Q: What does r²SCAN+rVV10 with HSE06 band edges give for C(i) in ordered GeSe0.25S0.75 (P-1) (alloy with ordered site occupancies) (remark: a lower state may be missing)?
A: The lowest charge state that is stable is -2 e.

Task: estimate the harmonic transition-state theory on rev-vdW-DF2 result for the SiH4* → SiH3* + H* step on Si-terminated CoSi2(111) at a 1,4-diisopropyl-1,4-diazabutadiene (iPr-dad) precoverage of 0.7 nm⁻² (1.49 nm² cell, iPr-dad: 1,4-diisopropyl-1,4-diazabutadiene) (remark: this method missed its lab check on clean surfaces' barriers; DFT didn't follow the whole path).
Answer: base-10 logarithm of the forward reaction rate constant in s⁻¹ at 200 °C 7.7, base-10 logarithm of the forward reaction rate constant in s⁻¹ at 300 °C 8.4, base-10 logarithm of the forward reaction rate constant in s⁻¹ at 400 °C 8.9, log10 of the site-normalized backward rate constant in s⁻¹ at unit coverages, 300 °C 0.9 and base-10 logarithm of the reaction probability per incident gas molecule at 300 °C, if not blocked by the layer -3.2

Task: estimate the r²SCAN+rVV10 result for a bilayer of HfSSe (S-Hf-Se from the bottom) on HfSSe (Se-Hf-S from the bottom) with its upper layer shifted 5/12 of the cell's long diagonal from AcB BcA stacking (sites lettered from the bottom, anions in capitals, AcB CaB is at 1/3) (remark: not checked against measurements).
Answer: energy relative to AcB CaB stacking 6.87 meV per unit cell, van der Waals gap (distance between facing atomic planes) 3.139 Å and electrostatic potential offset between vacuum plateaus (top minus bottom) -10.5 mV

Q: What does r²SCAN+rVV10 give for a single Co adatom on α-cristobalite SiO2(101) with 4.9 Si-H per nm² (without surface reaction) (remark: this method missed its lab check; rests on an intact structure that is metastable against reacting with the surface)?
A: The energy released on adsorbing a free atom from vacuum (positive if exothermic) is 0.44 eV.

Task: estimate the PBEsol ΔSCF on r²SCAN+rVV10 geometries result for an N atom (bonded to 2 C and Si) of intact adsorbed SiH2(NEt2)2 on bare (-111) surface of monoclinic ZrO2 (surface coverage 0.75 nm⁻²) (remark: not checked against measurements).
Answer: core-level N 1s binding-energy shift relative to N bonded to 2 C and Si in gaseous SiH2(NEt2)2 -0.48 eV

Task: estimate the HSE06 on r²SCAN geometries result for interstitially incorporated Ir in amorphous La2O3 (average of the lowest-energy sites of the cells) (remark: not checked against measurements; a learned potential made the glass).
Answer: (3+/2+) thermodynamic transition level above the valence band edge 1.92 eV and (2+/+) thermodynamic transition level above the valence band edge 2.51 eV

Q: What does RPBE//rev-vdW-DF2 give for c-C(CH3)(SiCl2)CHCHCHCH adsorbed on HfSi(210) with Si termination (cell axes b < c < a) (remark: the same calculation in rev-vdW-DF2 missed its lab check)?
A: The E_form using CH4, SiH4, HCl and H2 gases as references is 5.67 eV.

Q: What does RPBE give for Zn diffusion along the coincidence interface of Cu(111) with Ti(0001) (4:3 surface cells in registry, relative rotation 30°, titanium strained by -0.6% and -0.6%) (remark: the same calculation in r2SCAN missed its lab check; an idealized interface)?
A: The E_seg relative to the most stable bulk Cu site (negative = bound) is -0.03 eV.

Task: estimate the HSE06 ΔSCF on r²SCAN geometries result for a Ga atom (neighbours O at 1.85, 1.86, 1.89 and 1.93 Å; nearest metal Ga at 2.87 Å; 2.38 Å from the defect) at interstitial H (charge +1; as a hydroxyl; nearest metals Ga at 2.4 Å, Ga at 2.6 Å, In at 2.6 Å, Zn at 2.8 Å and In at 3.3 Å) in amorphous In-Ga-Zn-O (In:Ga:Zn = 1:4:1) (remark: not checked against measurements; a learned potential made the glass; includes a lasting rearrangement of the glass; without the cell's charged background, about 0.2 eV higher per unit of positive charge).
Answer: Ga 2p core-level binding energy shift relative to the Ga average in the defect-free film 0.40 eV

Q: What does PBE0-D3(BJ)/SMD//B3LYP-D4 with no outer waters give for the aqueous conversion of [TiO(C4H6O5)(H2O)4]²⁺ (distorted octahedral, singlet, ligand bound by 1 carboxyl O, protonated at alcohol O and carboxyl O ×2) to [Ti(C4H4O5)(H2O)4]²⁺ (octahedral, singlet, ligand bound by 1 alcohol O and 1 carboxyl O, protonated at carboxyl O) (balanced by liquid water; ligand, in any protonation state: L-malate) (remark: not checked against measurements)?
A: The standard Gibbs free energy change at 25 °C is -16.3 kJ/mol.

Q: What does r²SCAN on HSE06 geometries give for a nearest-neighbor Hf(Al)–C(N) pair in aluminum nitride (charge +1, spin 1/2, about C3v symmetry, nucleus: C with 3 Al at 1.97 Å and 1 Hf at 2.09 Å, part of the defect and with the most spin)?
A: The Voronoi atomic spin population ρ is 0.631 electrons.

Task: estimate the PBE0-D3(BJ)//ωB97X-D3(BJ) result for the reactant complex of the gas-phase oxidative addition Ru(chd)(CO)2 + HBr → RuH(chd)Br(CO)2 (singlet; chd: 1,3-cyclohexadiene) (remark: not checked against measurements).
Answer: relative enthalpy at 298 K (vs. separated reactants) -49.0 kJ/mol

Task: estimate the LAK on r²SCAN geometries result for an O atom (bonded to 3 In and 1 Zn; 3.41 Å from the defect) at an O vacancy (charge +2; the missing O was bonded to 2 In and 2 Zn; nearest metals Zn at 2.2 Å, Zn at 2.7 Å, In at 2.8 Å, In at 3.0 Å and Zn at 3.1 Å) in amorphous In-Zn oxide (In:Zn = 1:2) (remark: such values missed their lab check; a learned potential made the glass).
Answer: ¹⁷O quadrupolar coupling constant C_Q 2.09 MHz

Task: estimate the RPBE//rev-vdW-DF2 result for the reaction RuCl(CO)* → RuCl* + CO* on Al/Ru-terminated RuAl(110) (remark: the barrier may be too low, as DFT didn't follow the whole path; an earlier saddle may be higher).
Answer: energy barrier for the surface reaction from the adsorbed initial state 0.20 eV

Task: estimate the rev-vdW-DF2 with HSE06 band edges result for Br(Te) in rhombohedral antimony(III) telluride (3a site, 6-fold coordinated by Sb, average neighbour distance 3.17 Å, with elemental reservoirs) (remark: an unsure finite-size correction; not checked against measurements).
Answer: E_form (EF at midgap) -0.34 eV and most stable charge state with the Fermi level at midgap 1 e

Q: What does one-shot HSE06 on r²SCAN+rVV10 orbitals and geometries give for an m-ZrO2 (111) slab in vacuum (P21/c, 6 cation layers) (no adsorbates, 1 Ti_Zr per 49 Å² supercell, dopants in the outermost cation plane) (remark: the same calculation in r2SCAN+rVV10 missed its lab check)?
A: The segregation energy, E(Ti at this site) − E(Ti at film center) is -0.395 eV per Ti.